formula	symmetry	system	theory	remark	result
NbPt2	Immm	(001) surface, 12.7 Å film	RPBE	-	work function 5.08 eV
NaLiTa₂O₆	#146	Pb dopant on a Na site (Pb_Na), 1 in every 4 substituted	DFT (PBE)	doubtful	substitution energy 3.35 eV
WMo	#65	(100) surface, 9.4 Å thin film	revPBE	-	density of states within about 0.2 eV of the Fermi level 0.975 states/eV per atom
Cu	Fm-3m	neutral Cu interstitial, 27-atom cell, from the pure elements	GFN1-xTB (tight binding)	-	formation energy 2.23 eV